First-principles data

formula; symmetry; system; theory; remark; result
Cd₂Ag₃; Immm; uniaxial [001] strain of -4.5%, laterally clamped; PET-OMat-S (machine-learned potential); -; wavenumber of the lowest-lying optical phonon at the Brillouin zone centre (negative if imaginary) 51.39 cm⁻¹
MoPAs; Cmc21; -1.5% biaxial strain in the (001) plane; r2SCAN; -; calculated VBM–CBM gap 0.00 eV
ZnGaAsO; Pca2₁; -; AK13; -; directionally averaged hole effective mass (harmonic mean) 1.492 m0
Sr₃Ca₃GeO₈; C2/m; -3% isotropic strain within the (001) plane; PBEsol; without LO-TO splitting; highest-frequency Γ mode without LO–TO splitting 580 cm⁻¹
TiCr₂; Fd3̄m; +0.5% [111] uniaxial strain; HSE06; without LO-TO splitting; highest-frequency Γ mode without LO–TO splitting 407 cm⁻¹
RbAg₂RhF₆; R3̄; -; rVV10; doubtful: it includes the strain energy of another functional's geometry; formation enthalpy -1.72 eV per atom
KHBrI; Pm; -; PBEsol; -; calculated VBM–CBM gap 3.80 eV
Ti₂HfMo₂; R3̄m; -; LDA; doubtful: it includes the strain energy of another functional's geometry; formation enthalpy -0.09 eV per atom